Computed values

* SnGe₃ in I4̄2d: DFT (PBEsol) (remark: doubtful: the cell and its end members may not have kept one structure) enthalpy of mixing ΔH_mix with respect to pure I41/amd tin and I41/amd germanium 18.10 meV/atom